Calculated properties

Crystal & System & Method & Mean Al-O bond length between added atoms and the substrate [Å] \\
\hline
fluorite PtAl2(110) with 8.1 O atoms per nm², deposited at random and annealed & configurational average (2 samples), supercell area A = 148 Å² & r2SCAN & 1.80 \\